rhombohedral MgAl intermetallic (R3̄m, No. 166) / DFT-PBE / near-Fermi-level density of states (DOS, window half-width ≈ 0.4 eV): 0.425 states/eV per atom
tetragonal ordered InP₀.₅Sb₀.₅ (P4̄m2, No. 115) / PBEsol0 / computed band gap: 0.96 eV
SbAs, (11-20) film, about 10 Å thick, with Bi for the outermost Sb / PBE+D3 / work function φ: 4.14 eV
orthorhombic Sn₃MoO₈ (tin molybdenum oxide) (Immm, No. 71) / LAK / near-Fermi-level density of states (DOS, window half-width ≈ 0.4 eV): 0.230 states/eV per atom